| Compound | Symmetry | Theory | Result |
|---|---|---|---|
| orthorhombic CoMg2Sc6 | Amm2 | r2SCAN meta-GGA | plasma frequency 1.73 eV; rms Fermi velocity 1.74 ×10⁵ m/s; resistivity times mean free path 31.3 ×10⁻¹⁶ Ω m²; lowest plasma frequency 1.35 eV; highest plasma frequency 2.18 eV; resistivity times mean free path along best axis 19.7 ×10⁻¹⁶ Ω m² |
| trigonal Ba3O9Ru2Sc | P-3m1 | r2SCAN meta-GGA | elastic constant (C11) 299 GPa; elastic constant (C12) 100 GPa; elastic constant (C13) 103 GPa; elastic constant (C33) 293 GPa; elastic constant (C44) 102 GPa; elastic constant (C14) -6.2 GPa |
| RbTlF4 | Pbcm | r2SCAN meta-GGA | electrons per atom (filled shells, Rb 4p) 6.0; band centre from the valence band top (filled shells, Rb 4p) -6.77 eV; electrons per atom (filled shells, Tl 6s) 0.7; band centre from the valence band top (filled shells, Tl 6s) -4.50 eV; electrons per atom (filled shells, Tl 6p) 0.5; band centre from the valence band top (filled shells, Tl 6p) -2.36 eV |
| orthorhombic ordered MgTe0.75S0.25 | Pmn21 | r²SCAN+rVV10 | field gradient Vzz (S) 0.43 ×10²¹ V/m²; field gradient's asymmetry (S) 0.74; quadrupole coupling size (S) 0.718 MHz; highest NQR line (S) 0.390 MHz |
| cubic Fe2IrTi | F-43m | r2SCAN meta-GGA | interband ε2 (0.5 eV) 80; interband ε2 (0.75 eV) 79; interband ε2 (1 eV) 70; interband ε2 (1.25 eV) 35; interband ε2 (1.5 eV) 30; interband ε2 (2 eV) 22 |
| monoclinic Ag3Cl7Mn | Cm | r²SCAN+U+rVV10 | electrons per atom (filled shells, Ag 4d) 9.7; band centre from the Fermi level (filled shells, Ag 4d) -2.43 eV; electrons per atom (filled shells, Mn 3d) 5.1; band centre from the Fermi level (filled shells, Mn 3d) -4.01 eV; electrons per atom (filled shells, Cl 3p) 5.5; band centre from the Fermi level (filled shells, Cl 3p) -2.62 eV |
| monoclinic Al4O8Ti | C2/m | r2SCAN meta-GGA | mean electron mass 2.30 electron masses |
| triclinic Cl5MoTl | P-1 | r²SCAN+U+rVV10 | calculated band gap 0.81 eV |
| monoclinic Cu2IrLi2O6 | C2/m | r2SCAN meta-GGA | mean spins with what they induce (Cu) 0.98 μB; mean spins with what they induce (Ir) 2.34 μB |
| tetragonal CoIr2Rh | I4/mmm | r2SCAN meta-GGA | energy of formation 0.00 eV per atom |
| monoclinic BaF8La2 | C2/m | r2SCAN meta-GGA | electron density of states mass 8.1 m_e; effective density of conduction states at 300 K 5.8e+20 per cm³; distance to the next conduction band 0.01 eV; hole mass 3.4 m_e; hole density of states mass 6.1 m_e; effective density of valence states at 300 K 3.8e+20 per cm³ |
| monoclinic Ge2Na6S7 | C2/c | r2SCAN meta-GGA | elastic constant (C11) 35.4 GPa; elastic constant (C12) 17.1 GPa; elastic constant (C13) 21.0 GPa; elastic constant (C22) 50.6 GPa; elastic constant (C23) 16.9 GPa; elastic constant (C33) 41.4 GPa |
| Hf4C2AsP | P-6m2 | r2SCAN meta-GGA | calculated band gap with spin-orbit coupling 0.00 eV |
| cubic DyK2O6Pu | Fm-3m | r2SCAN meta-GGA | electron density of states mass 20 m_e; effective density of conduction states at 300 K 2.3e+21 per cm³; distance to the next conduction band of its spin 0.00 eV; hole mass 5.1 m_e; hole density of states mass 27 m_e; effective density of valence states at 300 K 3.4e+21 per cm³ |
| monoclinic Bi2Cs3NpS6 | C2/m | HSE06 hybrid DFT | calculated least direct gap 2.06 eV |
| trigonal Co2IrSb6 | P-31m | r2SCAN meta-GGA | interband ε2 (0.5 eV) 53; interband ε2 (0.75 eV) 38; interband ε2 (1 eV) 18; interband ε2 (1.25 eV) 13; interband ε2 (1.5 eV) 17; interband ε2 (2 eV) 22 |